Ga2TiO2 (C2221, No. 20)
functional: DFT-r2SCAN
ρ_calc: 5.14 g/cc
E_hull (compound itself excluded from the hull): 58 meV atom⁻¹
cohesive energy: 5.15 eV per atom
DOS at E_F: 0.14 per eV per atom

SmScS2 (R-3m, No. 166)
functional: the free ion's multiplets
300 K effective moment of the f-block ion in the free-ion limit: 1.6 μB

CsYMo2O8 (P2/c)
functional: r2SCAN+rVV10
net magnetic moment μ: 0.00 μ_B/atom

CoN2 (Pa-3, No. 205)
functional: DFT-r2SCAN
G-modulus: 147 GPa
Young's modulus: 372 GPa